First-principles data

Task: estimate the DFT (LDA) result for WHfS$_4$ [Cmm2].
Answer: theoretical bandgap energy 0.00 eV

Q: What does DFT-HSE06 give for In$_6$TaVO$_8$ [Pmm2] ((001) in-plane biaxial strain of -1.6%)?
A: The maximum distance from Ta to its first-shell neighbors is 1.863 Å and the out-of-plane strain normal to (001) is 2.174 %.

Q: What does DFT-HSE06 give for Y$_6$Rh$_2$Al$_5$ZnGe$_4$ [Amm2]?
A: The average DOS within approximately ±0.4 eV of the Fermi level is 0.205 states/eV per atom.

Q: What does DFT-r2SCAN give for rutile-type TaO$_2$ (under uniaxial strain of +2.25% in the [100] direction, other dimensions fixed)?
A: The average DOS within approximately ±0.2 eV of the Fermi level is 0.355 states/eV per atom, the ΔE vs. the undeformed cell is 6.852 meV atom⁻¹ and the σ$_{uniaxial}$ (tensile > 0) is 8.802 GPa.

Task: estimate the DFT-r2SCAN result for BaCrO$_4$ [I4$_1$/a] (under uniaxial strain of -1.5% in the [100] direction, other dimensions fixed).
Answer: ΔE vs. the undeformed cell 1.443 meV atom⁻¹ and σ$_{uniaxial}$ (tensile > 0) -1.563 GPa

Q: What does DFT-r2SCAN give for NaCa$_3$Ta$_2$O$_9$ [P$\bar{3}$m1] (same cell size and shape as NaBa$_3$Ta$_2$O$_9$)?
A: The average DOS within approximately ±0.4 eV of the Fermi level is 0.543 states/eV per atom.

Q: What does DFT-PBEsol give for AgInTeS [I2$_1$2$_1$2$_1$] (uniaxially strained by -2% along [100])?
A: The ΔE vs. the undeformed cell is 0.781 meV atom⁻¹ and the σ$_{uniaxial}$ (tensile > 0) is -0.422 GPa.

Q: What does PET-OMat-S+D3(BJ) (machine-learned potential) give for Xe [P63/mmc]?
A: The mean atomic volume is 63.1 Å³ per atom.

Task: estimate the DFT-HSE06 result for Fe$_7$Cu [Fm$\bar{3}$m].
Answer: theoretical bandgap energy 0.00 eV

Task: estimate the DFT-PBEsol result for Mn$_4$Pt$_2$CuAg [C222] ((001) in-plane biaxial strain of +3%).
Answer: magnetic moment 0.02 μB/atom

Task: estimate the rVV10 result for C$_6$H$_{14}$Cl$_2$N$_2$O$_2$Zn [P$\bar{1}$] (P = 3 GPa) (remark: doubtful).
Answer: m$_h$* (harmonic average over directions) 4.277 m_e

Task: estimate the DFT-PBEsol result for MgSiO3 post-perovskite [Cmcm] (+2.4% uniaxial strain along [100]).
Answer: electron effective mass m* 0.37 m_e

Q: What does DFT-PBEsol give for LaIr2GaSi [I4mm] (remark: without LO-TO splitting)?
A: The top zone-centre optical mode is 378 cm-1.

Q: What does SCAN give for HfSn$_3$S$_7$Se [R3m] ((0001) plane strained biaxially by -2.4%, remaining dimensions unchanged)?
A: The m$_h$* (harmonic average over directions) is 0.803 m_e.

Task: estimate the MACE-MPA-0 (machine-learned potential) result for CaMgS$_2$ [Pmmn].
Answer: ΔE$_f$ -1.64 eV atom⁻¹

Task: estimate the DFT (LDA) result for Li$_3$AgI$_4$ [Pmm2] (remark: doubtful: it includes the strain energy of another functional's geometry).
Answer: energy relative to the I$\bar{4}$2m ordering 0.143 meV atom⁻¹

Task: estimate the MACE-MPA-0 (machine-learned potential) result for FeNiAs [P$\bar{6}$2m] (remark: not the ground state).
Answer: K$_0$ 131 GPa

Q: What does HISS+SOC give for C10H8Br2F2N2Pd [P-1]?
A: The theoretical bandgap energy is 4.34 eV.

Task: estimate the BEEF-vdW result for NdHgPO [R$\bar{3}$m].
Answer: largest local magnetic moment (spin contribution) 2.982 μ_B

Task: estimate the DFT-r2SCAN result for Zr$_2$Ni$_3$Cu$_3$ [R32].
Answer: ΔE$_f$ -0.29 eV atom⁻¹

Task: estimate the DFT-HSE06 result for Sr$_9$Cd$_4$Bi$_9$ [Pbam] ((010) in-plane biaxial strain of +2%).
Answer: mean atomic volume 36.0 Å³ per atom

Task: estimate the MACE-MPA-0 (machine-learned potential) result for Sr$_2$TiBiSe$_6$ [R$\bar{3}$].
Answer: elastic stiffness coefficient c$_{11}$ 67.03 GPa, elastic stiffness coefficient c$_{12}$ 50.23 GPa, elastic stiffness coefficient c$_{13}$ 31.74 GPa, elastic stiffness coefficient c$_{33}$ 22.95 GPa and elastic stiffness coefficient c$_{44}$ 3.25 GPa

Task: estimate the SevenNet-0+D3(BJ) (machine-learned potential) result for Ba$_2$TiOS$_3$ [Immm] (same cell size and shape as Ba$_2$HfOS$_3$).
Answer: isotropic shear modulus μ (Hill approximation) 25.72 GPa, E$_{Hill}$ 65.32 GPa, VRH Poisson's ratio 0.270, polycrystalline longitudinal elastic wave velocity v$_l$ 4.337 km s⁻¹, transverse acoustic velocity v$_T$ in polycrystalline form 2.434 km s⁻¹ and elastic-constant Debye temperature T$_D$ 280.5 K

Q: What does DFT-HSE06 give for La$_3$Pt$_2$N$_3$P$_2$ [I4/mmm]?
A: The average DOS within approximately ±0.2 eV of the Fermi level is 0.208 states/eV per atom.

Task: estimate the DFT-HSE06 result for SrLa$_2$SnO$_6$ [R3] ((0001) in-plane biaxial strain of +1%).
Answer: theoretical bandgap energy 5.03 eV

Q: What does DFT-PBEsol give for NbWCN [P3m1] (P = 6 GPa)?
A: The theoretical bandgap energy is 0.00 eV.

Task: estimate the r2SCAN+D3(BJ) result for C$_{18}$H$_{12}$N$_2$S$_2$ [P$\bar{1}$].
Answer: ΔE$_f$ -0.02 eV atom⁻¹

Q: What does DD-r2SCANH give for CdSnO$_3$ [R$\bar{3}$c] ((0001) in-plane biaxial strain of -1%)?
A: The energy at which optical absorption first reaches 10 per micrometre is 4.498 eV, the reflectance at 589 nm is 10.43 %, the refractive index at a wavelength of 589 nm is 1.954, the extinction coefficient at 589 nm is 0.000, the refractive index at a wavelength of 193 nm is 2.125 and the extinction coefficient at 193 nm is 0.373.

Q: What does DFT-r2SCAN give for CuPdAu$_7$ [P$\bar{3}$1c]?
A: The calculated density is 17.12 g/cm^3, the average nearest-neighbor distance is 2.803 Å, the a is 4.995 Å and the unit-cell parameter c is 13.90 Å.

Q: What does DFT-HSE06 give for Mg$_2$CdZnTe$_4$ [Cm] (uniaxially strained by -0.5% along [001])?
A: The maximum distance from Te to its first-shell neighbors is 2.839 Å.

Task: estimate the DFT-PBEsol result for Nb$_{10}$Ge$_7$ [P$\bar{3}$1m].
Answer: K$_0$ 190 GPa

Task: estimate the DFT-PBEsol result for Cu3CaTe4 [P-43m].
Answer: mean atomic volume 24.6 Å³ per atom